With r²SCAN with HSE06 band edges, we obtain for a VH2/4H-SiC(0001) stack (remark: this method failed its lab check) an n-type barrier height of 0.52 eV and a p-type barrier height of 2.62 eV.

With r²SCAN+rVV10, we obtain for the NiAl(110)/PtSi(011) (MnP structure) interface an interfacial distance of 1.86 Å.

With r²SCAN+rVV10 with HSE06 band edges, we obtain for P63mc ZnO(11-20) with a R-3m Ba3As2O8(0001) overlayer a hole barrier from Ba3As2O8 into ZnO of -0.52 eV and an electron barrier from ZnO into Ba3As2O8 of 3.23 eV.

Calculations on a Pnma Pd3B(001)/F-43m InAs(110) junction with r²SCAN+rVV10 (remark: this method failed a lab check: work of separation) yield a separation work of 1.70 J m⁻².

With HSE06 with r²SCAN's spin-orbit shift, we obtain for HfNI on SnSe a calculated energy gap of SnSe of 1.510 eV and a calculated energy gap of HfNI of 1.367 eV.

With r²SCAN+rVV10, we obtain for a bilayer with PbBi2Te4 on top of SnSe2 a binding energy E_b of 13.36 meV/Å^2, an interlayer distance of 3.492 Å and an interface dipole Δ of -0.124 eV.

With r²SCAN+rVV10, we obtain for a P63/mmc GaSe(0001)/Fm-3m K2S(111) junction a separation work of 0.19 J m⁻², a shortest nearest-neighbour distance across the interface of 3.32 Å and an interface dipole Δ of 1.09 eV.

Calculations on bilayer SrThBr6 with r²SCAN+rVV10 yield an interfacial work of separation of 0.44 J m⁻², a shear-mode force constant per unit area of 57.6 GPa/nm and an interlayer gap between outermost atomic planes of 1.196 Å.

With r²SCAN+rVV10, we obtain for a Fm-3m VH2(110)/I4/mmm Sr2ZnN2(001) junction (remark: this method failed a lab check: work of separation) a separation work of 1.58 J m⁻².

Calculations on the Ti(0001)/ReB2(10−10) (rhenium diboride structure) interface with r²SCAN+rVV10 yield an interfacial distance of 1.68 Å.

With r²SCAN with hybrid band edges, we obtain for 4H-SiC covered by a-ZnO0.73N0.18 (remark: a learned potential made the glass; this method failed a lab check: barrier for electrons) an electron tunneling barrier of -2.315 eV.

With r²SCAN+rVV10, we obtain for a C2/m Nb6C5(110)/I4/mmm Sr2ZnN2(001) junction a shortest nearest-neighbour distance across the interface of 2.04 Å and an interface dipole Δ of 2.71 eV.